Computed values

r2SCAN+rVV10 shifted to the HSE06 gap gives CsTl2Zn2Cl7 (R32) a direct optical absorption onset E_onset at 1 μm⁻¹ of 4.93 eV, a calculated absorption onset relative to the band gap of 0.19 eV, a direct optical absorption onset E_onset at 10 μm⁻¹ of 4.97 eV, a direct optical absorption coefficient α at λ = 589 nm of 0.00 per μm and a theoretical maximum power conversion efficiency of a 0.5 μm thick solar cell from direct absorption of 0.0 %.
r2SCAN+rVV10 shifted to the HSE06 gap predicts that LiBaSbCl6 (P312) has a direct optical absorption onset E_onset at 1 μm⁻¹ of 4.18 eV, a calculated absorption onset relative to the band gap of 0.05 eV, a direct optical absorption onset E_onset at 10 μm⁻¹ of 4.34 eV, a direct optical absorption coefficient α at λ = 589 nm of 0.00 per μm and a theoretical maximum power conversion efficiency of a 0.5 μm thick solar cell from direct absorption of 0.0 %.
r2SCAN shifted to the HSE06 gap predicts that ScP3O9 (Cc) has a direct optical absorption onset E_onset at 1 μm⁻¹ of 7.45 eV, a calculated absorption onset relative to the band gap of 0.11 eV, a direct optical absorption onset E_onset at 10 μm⁻¹ of 7.58 eV, a direct optical absorption coefficient α at λ = 589 nm of 0.00 per μm and a theoretical maximum power conversion efficiency of a 0.5 μm thick solar cell from direct absorption of 0.0 %.
r2SCAN+U shifted to the HSE06 gap predicts that Y4U2O11 (C2) has a direct optical absorption onset E_onset at 1 μm⁻¹ of 3.17 eV, a calculated absorption onset relative to the band gap of 0.12 eV, a direct optical absorption onset E_onset at 10 μm⁻¹ of 4.84 eV, a direct optical absorption coefficient α at λ = 589 nm of 0.00 per μm and a theoretical maximum power conversion efficiency of a 0.5 μm thick solar cell from direct absorption of 2.9 %.
r2SCAN+rVV10 shifted to the HSE06 gap gives CsLiScBr5 (C2/c) a direct optical absorption onset E_onset at 1 μm⁻¹ of 4.40 eV, a calculated absorption onset relative to the band gap of 0.13 eV, a direct optical absorption onset E_onset at 10 μm⁻¹ of 4.63 eV, a direct optical absorption coefficient α at λ = 589 nm of 0.00 per μm and a theoretical maximum power conversion efficiency of a 0.5 μm thick solar cell from direct absorption of 0.0 %.
r2SCAN+U shifted to the HSE06 gap gives Ba7Ca2Mn3V2O20 (R-3m) a direct optical absorption onset E_onset at 1 μm⁻¹ of 3.91 eV, a calculated absorption onset relative to the band gap of 0.33 eV, a direct optical absorption onset E_onset at 10 μm⁻¹ of 4.50 eV, a direct optical absorption coefficient α at λ = 589 nm of 0.00 per μm and a theoretical maximum power conversion efficiency of a 0.5 μm thick solar cell from direct absorption of 0.1 %.
r2SCAN shifted to the HSE06 gap gives Nd4GeO8 (Pnma) (remark: 4f levels left out) a direct optical absorption onset E_onset at 1 μm⁻¹ of 5.67 eV, a calculated absorption onset relative to the band gap of 0.53 eV, a direct optical absorption onset E_onset at 10 μm⁻¹ of 6.15 eV, a direct optical absorption coefficient α at λ = 589 nm of 0.00 per μm and a theoretical maximum power conversion efficiency of a 0.5 μm thick solar cell from direct absorption of 0.0 %.
r2SCAN+rVV10 shifted to the HSE06 gap predicts that C2H3N (P2_1/c) has a direct optical absorption onset E_onset at 1 μm⁻¹ of 8.35 eV, a calculated absorption onset relative to the band gap of 0.16 eV, a direct optical absorption onset E_onset at 10 μm⁻¹ of 8.47 eV, a direct optical absorption coefficient α at λ = 589 nm of 0.00 per μm and a theoretical maximum power conversion efficiency of a 0.5 μm thick solar cell from direct absorption of 0.0 %.
r2SCAN shifted to the HSE06 gap predicts that KIn(SeO3)2 (Pnma) has a direct optical absorption onset E_onset at 1 μm⁻¹ of 5.28 eV, a calculated absorption onset relative to the band gap of 0.48 eV, a direct optical absorption onset E_onset at 10 μm⁻¹ of 5.62 eV, a direct optical absorption coefficient α at λ = 589 nm of 0.00 per μm and a theoretical maximum power conversion efficiency of a 0.5 μm thick solar cell from direct absorption of 0.0 %.
r2SCAN shifted to the HSE06 gap predicts that MgTe3O8 (C2/c) has a direct optical absorption onset E_onset at 1 μm⁻¹ of 3.70 eV, a calculated absorption onset relative to the band gap of 0.17 eV, a direct optical absorption onset E_onset at 10 μm⁻¹ of 4.12 eV, a direct optical absorption coefficient α at λ = 589 nm of 0.00 per μm and a theoretical maximum power conversion efficiency of a 0.5 μm thick solar cell from direct absorption of 0.6 %.
r2SCAN+U shifted to the HSE06 gap predicts that CsGaCrF6 (Imma) has a direct optical absorption onset E_onset at 1 μm⁻¹ of 3.22 eV, a calculated absorption onset relative to the band gap of 0.47 eV, a direct optical absorption onset E_onset at 10 μm⁻¹ of 8.96 eV, a direct optical absorption coefficient α at λ = 589 nm of 0.00 per μm and a theoretical maximum power conversion efficiency of a 0.5 μm thick solar cell from direct absorption of 2.3 %.
r2SCAN shifted to the HSE06 gap gives CuZrF6 (C2/m) a direct optical absorption onset E_onset at 1 μm⁻¹ of 4.82 eV, a calculated absorption onset relative to the band gap of 0.04 eV, a direct optical absorption onset E_onset at 10 μm⁻¹ of 6.62 eV, a direct optical absorption coefficient α at λ = 589 nm of 0.00 per μm and a theoretical maximum power conversion efficiency of a 0.5 μm thick solar cell from direct absorption of 0.0 %.
r2SCAN shifted to the HSE06 gap predicts that RbCrP2O5S2 (C2) has a direct optical absorption onset E_onset at 1 μm⁻¹ of 3.96 eV, a calculated absorption onset relative to the band gap of 0.04 eV, a direct optical absorption onset E_onset at 10 μm⁻¹ of 4.85 eV, a direct optical absorption coefficient α at λ = 589 nm of 0.00 per μm and a theoretical maximum power conversion efficiency of a 0.5 μm thick solar cell from direct absorption of 0.0 %.
r2SCAN+rVV10 shifted to the HSE06 gap predicts that C14H14ClN3O2 (P2_1) has a direct optical absorption onset E_onset at 1 μm⁻¹ of 3.77 eV, a calculated absorption onset relative to the band gap of 0.00 eV, a direct optical absorption onset E_onset at 10 μm⁻¹ of 3.77 eV, a direct optical absorption coefficient α at λ = 589 nm of 0.00 per μm and a theoretical maximum power conversion efficiency of a 0.5 μm thick solar cell from direct absorption of 0.3 %.
r2SCAN+rVV10 shifted to the HSE06 gap predicts that CsNbOBr4 (C2) has a direct optical absorption onset E_onset at 1 μm⁻¹ of 2.88 eV, a calculated absorption onset relative to the band gap of 0.02 eV, a direct optical absorption onset E_onset at 10 μm⁻¹ of 2.98 eV, a direct optical absorption coefficient α at λ = 589 nm of 0.00 per μm and a theoretical maximum power conversion efficiency of a 0.5 μm thick solar cell from direct absorption of 5.9 %.
r2SCAN shifted to the HSE06 gap predicts that Na2Mo2O5(SeO3)2 (C2/c) has a direct optical absorption onset E_onset at 1 μm⁻¹ of 4.00 eV, a calculated absorption onset relative to the band gap of 0.08 eV, a direct optical absorption onset E_onset at 10 μm⁻¹ of 4.38 eV, a direct optical absorption coefficient α at λ = 589 nm of 0.00 per μm and a theoretical maximum power conversion efficiency of a 0.5 μm thick solar cell from direct absorption of 0.0 %.
r2SCAN+rVV10 shifted to the HSE06 gap predicts that Rb8H3Cl4F (R-3m) has a direct optical absorption onset E_onset at 1 μm⁻¹ of 5.06 eV, a calculated absorption onset relative to the band gap of 0.26 eV, a direct optical absorption onset E_onset at 10 μm⁻¹ of 5.32 eV, a direct optical absorption coefficient α at λ = 589 nm of 0.00 per μm and a theoretical maximum power conversion efficiency of a 0.5 μm thick solar cell from direct absorption of 0.0 %.
r2SCAN shifted to the HSE06 gap gives CaEu(OH)2Cl2 (P3m1) a direct optical absorption onset E_onset at 1 μm⁻¹ of 3.32 eV, a calculated absorption onset relative to the band gap of 0.64 eV, a direct optical absorption onset E_onset at 10 μm⁻¹ of 3.46 eV, a direct optical absorption coefficient α at λ = 589 nm of 0.00 per μm and a theoretical maximum power conversion efficiency of a 0.5 μm thick solar cell from direct absorption of 2.1 %.
r2SCAN shifted to the HSE06 gap predicts that Sr(BF4)Br (Pmn21) has a direct optical absorption onset E_onset at 1 μm⁻¹ of 6.49 eV, a calculated absorption onset relative to the band gap of 0.35 eV, a direct optical absorption onset E_onset at 10 μm⁻¹ of 7.27 eV, a direct optical absorption coefficient α at λ = 589 nm of 0.00 per μm and a theoretical maximum power conversion efficiency of a 0.5 μm thick solar cell from direct absorption of 0.0 %.
r2SCAN+rVV10 shifted to the HSE06 gap predicts that C17H20O3 (P-1) has a direct optical absorption onset E_onset at 1 μm⁻¹ of 4.23 eV, a calculated absorption onset relative to the band gap of 0.03 eV, a direct optical absorption onset E_onset at 10 μm⁻¹ of 4.83 eV, a direct optical absorption coefficient α at λ = 589 nm of 0.00 per μm and a theoretical maximum power conversion efficiency of a 0.5 μm thick solar cell from direct absorption of 0.0 %.
r2SCAN shifted to the HSE06 gap predicts that SrSn(SO4)2 (P-3) has a direct optical absorption onset E_onset at 1 μm⁻¹ of 4.98 eV, a calculated absorption onset relative to the band gap of 0.10 eV, a direct optical absorption onset E_onset at 10 μm⁻¹ of 4.99 eV, a direct optical absorption coefficient α at λ = 589 nm of 0.00 per μm and a theoretical maximum power conversion efficiency of a 0.5 μm thick solar cell from direct absorption of 0.0 %.
r2SCAN+rVV10 shifted to the HSE06 gap predicts that Rb3KO2 (C2/m) has a direct optical absorption onset E_onset at 1 μm⁻¹ of 3.54 eV, a calculated absorption onset relative to the band gap of 0.69 eV, a direct optical absorption onset E_onset at 10 μm⁻¹ of 3.98 eV, a direct optical absorption coefficient α at λ = 589 nm of 0.00 per μm and a theoretical maximum power conversion efficiency of a 0.5 μm thick solar cell from direct absorption of 0.9 %.
r2SCAN shifted to the HSE06 gap gives Na2BeGe2O6 (Fdd2) a direct optical absorption onset E_onset at 1 μm⁻¹ of 5.81 eV, a calculated absorption onset relative to the band gap of 0.38 eV, a direct optical absorption onset E_onset at 10 μm⁻¹ of 6.41 eV, a direct optical absorption coefficient α at λ = 589 nm of 0.00 per μm and a theoretical maximum power conversion efficiency of a 0.5 μm thick solar cell from direct absorption of 0.0 %.
r2SCAN shifted to the HSE06 gap predicts that AgZnAlF6 (P-31c) has a direct optical absorption onset E_onset at 1 μm⁻¹ of 5.41 eV, a calculated absorption onset relative to the band gap of 0.76 eV, a direct optical absorption onset E_onset at 10 μm⁻¹ of 8.10 eV, a direct optical absorption coefficient α at λ = 589 nm of 0.00 per μm and a theoretical maximum power conversion efficiency of a 0.5 μm thick solar cell from direct absorption of 0.0 %.
r2SCAN shifted to the HSE06 gap gives Ga2Mo3O12 (Pbcn) a direct optical absorption onset E_onset at 1 μm⁻¹ of 5.38 eV, a calculated absorption onset relative to the band gap of 0.10 eV, a direct optical absorption onset E_onset at 10 μm⁻¹ of 5.54 eV, a direct optical absorption coefficient α at λ = 589 nm of 0.00 per μm and a theoretical maximum power conversion efficiency of a 0.5 μm thick solar cell from direct absorption of 0.0 %.
r2SCAN shifted to the HSE06 gap predicts that La3PtGa5O14 (P321) has a direct optical absorption onset E_onset at 1 μm⁻¹ of 4.40 eV, a calculated absorption onset relative to the band gap of 0.22 eV, a direct optical absorption onset E_onset at 10 μm⁻¹ of 5.63 eV, a direct optical absorption coefficient α at λ = 589 nm of 0.00 per μm and a theoretical maximum power conversion efficiency of a 0.5 μm thick solar cell from direct absorption of 0.0 %.
r2SCAN shifted to the HSE06 gap gives CaPb(CO3)2 (R-3) a direct optical absorption onset E_onset at 1 μm⁻¹ of 5.79 eV, a calculated absorption onset relative to the band gap of 0.18 eV, a direct optical absorption onset E_onset at 10 μm⁻¹ of 5.85 eV, a direct optical absorption coefficient α at λ = 589 nm of 0.00 per μm and a theoretical maximum power conversion efficiency of a 0.5 μm thick solar cell from direct absorption of 0.0 %.
r2SCAN+rVV10 shifted to the HSE06 gap predicts that C6H6N4S4 (C2/c) has a direct optical absorption onset E_onset at 1 μm⁻¹ of 4.42 eV, a calculated absorption onset relative to the band gap of 0.04 eV, a direct optical absorption onset E_onset at 10 μm⁻¹ of 4.54 eV, a direct optical absorption coefficient α at λ = 589 nm of 0.00 per μm and a theoretical maximum power conversion efficiency of a 0.5 μm thick solar cell from direct absorption of 0.0 %.
r2SCAN+U+rVV10 shifted to the HSE06 gap gives CrF5 (Pnma) a direct optical absorption onset E_onset at 1 μm⁻¹ of 4.42 eV, a calculated absorption onset relative to the band gap of 1.34 eV, a direct optical absorption onset E_onset at 10 μm⁻¹ of 5.04 eV, a direct optical absorption coefficient α at λ = 589 nm of 0.00 per μm and a theoretical maximum power conversion efficiency of a 0.5 μm thick solar cell from direct absorption of 0.5 %.
r2SCAN+rVV10 shifted to the HSE06 gap gives Rb3PuBr6 (P2_1/c) a direct optical absorption onset E_onset at 1 μm⁻¹ of 5.50 eV, a calculated absorption onset relative to the band gap of 1.89 eV, a direct optical absorption onset E_onset at 10 μm⁻¹ of 6.16 eV, a direct optical absorption coefficient α at λ = 589 nm of 0.00 per μm and a theoretical maximum power conversion efficiency of a 0.5 μm thick solar cell from direct absorption of 0.0 %.
r2SCAN+rVV10 shifted to the HSE06 gap gives NaInSnS4 (I-4) a direct optical absorption onset E_onset at 1 μm⁻¹ of 3.25 eV, a calculated absorption onset relative to the band gap of 0.07 eV, a direct optical absorption onset E_onset at 10 μm⁻¹ of 3.88 eV, a direct optical absorption coefficient α at λ = 589 nm of 0.00 per μm and a theoretical maximum power conversion efficiency of a 0.5 μm thick solar cell from direct absorption of 2.5 %.
r2SCAN shifted to the HSE06 gap predicts that Li4WO5 (P-1) has a direct optical absorption onset E_onset at 1 μm⁻¹ of 5.16 eV, a calculated absorption onset relative to the band gap of 0.08 eV, a direct optical absorption onset E_onset at 10 μm⁻¹ of 5.38 eV, a direct optical absorption coefficient α at λ = 589 nm of 0.00 per μm and a theoretical maximum power conversion efficiency of a 0.5 μm thick solar cell from direct absorption of 0.0 %.